Calculated properties

Cm2(CN2)NCl in Cmmm by r2SCAN meta-GGA => distance between the nearest carbon and nitrogen atoms 1.22 Å, d_NN(Cm–N) 2.27 Å, d_NN(Cm–Cl) 3.18 Å
Br2 H2 Th1 in R3̄m by r²SCAN+rVV10 => distance between the nearest thorium and hydrogen atoms 2.27 Å, distance between the nearest hydrogen and bromine atoms 2.65 Å
Co1 Fe1 In1 Ti1 in F4̄3m by r2SCAN meta-GGA => distance between the nearest iron and indium atoms 2.65 Å, distance between the nearest titanium and cobalt atoms 2.65 Å, distance between the nearest titanium and iron atoms 2.65 Å
SrCu4TiO(PO4)4 in P4212 by r²SCAN+U => distance between the nearest phosphorus and oxygen atoms 1.53 Å, distance between the nearest titanium and oxygen atoms 1.71 Å, distance between the nearest copper and oxygen atoms 1.92 Å, distance between the nearest strontium and oxygen atoms 2.60 Å